First-principles data

formula	space group	case	theory	remark	result
SnSi5	P3m1	As substituting for Sn, 1 in 4	WC	doubtful: it includes the strain energy of another functional's geometry	substitution energy E_sub -0.15 eV
L12 Fe₃Pd	-	point defect Nᵢ⁰, supercell size: 32 atoms, chemical potential limit: Pd-rich	PBE	-	energy of formation -0.65 eV
zinc-blende aluminum phosphide	-	point defect P_Al⁰, supercell size: 54 atoms, chemical potential limit: P-rich	PBEsol	-	energy of formation 1.69 eV
rutile vanadium dioxide(100)	-	t_film = 4.5 Å	PBEsol	-	specific surface energy 0.84 J/m2